First-principles data

monoclinic Ba3Pt2Ga4 [C2/m, #12] | DFT (r2SCAN) | width of hyperbolic range 0.00 eV | mean interband ε2 from 800 to 2500 nm 32
tetragonal CaNiSb [I4_1md, #109] | DFT (r2SCAN) | interband ε2 (3 eV) 4.0 | interband ε2 (5 eV) 6.9
MoMn2B4 [Immm] | DFT (r2SCAN) (remark: metallic, and in good metals electrons carry most of the heat) | electronic thermal conductivity by Wiedemann Franz at 300 K (PBEsol) 56 W/(m K) | bulk over shear modulus 1.27 | longitudinal sound speed 8.78 km/s | transverse sound speed 5.45 km/s | mean sound speed 6.01 km/s | Debye temperature 875 K | minimum lattice thermal conductivity 2.6 W/(m K)
rhombohedral Sr2YBiO6 [R-3, #148] | r2SCAN + SOC | r2SCAN gap with the coupling 2.97 eV